Compound & Symmetry & Case & Method & Remark & Density of states N(E) averaged over approximately EF ± 0.4 eV [states/eV per atom] & Spin polarisation in the vicinity of the Fermi level [%] & net μ_spin per cell [μB] & Highest spin moment of any atom [μB] \\
\hline
WV2O6 & P42/mnm, tetragonal & point defect Mn_W, 1 in 4 & DFT (PBEsol) & doubtful: the cell isn't fully relaxed & 0.556 & 45.64 & 15.68 & 3.136 \\